Compound; Symmetry; Theory; Remark; Formation energy [eV atom⁻¹]
VWMo2Se8; Imm2; vdW-DF-cx; doubtful: it includes the strain energy of another functional's geometry; -0.6
Ca2N (calcium nitride); #166; SevenNet-l3i5 (machine-learned potential); doubtful: it includes the strain energy of another functional's geometry; -0.8
Rh-Ag-Au-Zn compound Rh6AgAuZn4; #139; PET-OMat-S (machine-learned potential); -; -0.1
SrHfSb2O8; #164; MACE-MPA-0 (machine-learned potential); -; -2.2
Hf2Ga2C (hafnium gallium carbide); #166; DFT-PBEsol; -; -0.6
Mg2Ga6N (magnesium gallium nitride); #225; PET-MAD-S 1.6 (machine-learned potential); -; 0.2
ZrNb2Si3Ge3; #5; DFT-PBEsol; -; -0.6
Ca2Rh3P (calcium rhodium phosphide); #166; DFT-HSE06; doubtful: it includes the strain energy of another functional's geometry; -0.9
NaPbCoH6 (sodium lead cobalt hydride); #216; RPA@r²SCAN; -; 0.0
Mn-Ga-Zn compound Mn4GaZn; #65; DFT-PBEsol; -; -0.1
K2CaZrSe4; P2/m; PET-MAD-S 1.6 (machine-learned potential); -; -1.8
Mg4Ir3RhPt4Zn4; #215; DFT-PBEsol; -; -0.5